Q: What does DFT (r2SCAN) give for cation-codoped polar orthorhombic ZrO2 containing Sc (6.25% of cation sites) and Nb (6.25% of cation sites) (unstressed, disorder represented by a single Zr28Sc2Nb2O64 quasirandom cell) (remark: not checked against measurements)?
A: The lattice parameter a is 5.277 angstrom, the unit-cell dimension along the b axis is 5.055 angstrom and the c-axis lattice parameter is 5.085 angstrom.

Q: What does DFT (r2SCAN) give for an O atom (bonded to 1 In, 1 Ga and 1 Zn; 2.88 Å from the defect) at interstitial H (charge +1; as a hydroxyl; nearest metals Zn at 2.7 Å, Zn at 2.7 Å, Zn at 2.7 Å, Zn at 3.5 Å and In at 3.8 Å) in amorphous InGaZnO4 with a low mass density of 5.24 g cm⁻³ (remark: not checked against measurements; a learned potential made the glass; without the cell's charged background, about 0.2 eV higher per unit of positive charge; with the core hole its sign may differ)?
A: The initial-state O 1s core-level binding energy shift relative to the O average in the defect-free film is -0.21 eV and the change in the atom's initial-state O 1s binding energy on introducing the defect is 0.06 eV.